First-principles data

Q: What does r2SCAN meta-GGA give for the Ir Σ13(134) GB with two H interstitials (sites 2 and 3), substitutional S (expanded site) and substitutional Si (compressed site)?
A: The grain boundary segregation energy per defect is -0.929 eV, the grain-boundary energy γGB is 0.271 J/m^2, the excess volume is 1.20 angstrom and the specific grain boundary resistance is 1.061 fΩ m².

Q: What does r2SCAN meta-GGA give for a Σ3(112) grain boundary in Mo with C in hole 3 and S for its tight atom, in a 2-fold cell?
A: The grain boundary segregation energy per defect is -0.945 eV, the grain-boundary energy γGB is -0.564 J/m^2, the excess volume is 0.675 angstrom and the specific grain boundary resistance is 1.092 fΩ m².